Calculated properties

[MACE-MPA-0 (machine-learned potential)] Co3SiGe in Cm, #8: ΔH_mix relative to Co3Si2 (P-3m1) and Co3Ge2 (P-3m1) = 11.08 meV atom⁻¹